crystal & system & method & remark & Franck–Condon (vertical) transition level from charge +2 to +1, above E_v of a-InGa3Zn2O8 [eV] & E_relax after vertical transition (+2 → +1) [eV] & mass-weighted displacement ΔQ between charge states +2 and +1 [amu^½ Å] \\
\hline
Ga on Hf's site near the interface of amorphous HfO2 on amorphous InGa3Zn2O8 & 6.1 Å into the amorphous HfO2 from interface 1, at a site bonded to 7 O & HSE & one site in one model; includes a wider rearrangement of the stack; involves a charge at which the stack's own anions bond to each other; this method missed its lab check; includes rebonding & 3.14 & 1.69 & 7.2 \\